Computed values

Q: What does TPSS give for IrW₃O₈ [Immm] (remark: doubtful: it includes the strain energy of another functional's geometry)?
A: The mixing energy relative to IrO₂ and WO₂ in the P42/mnm structure is 17.54 meV/atom.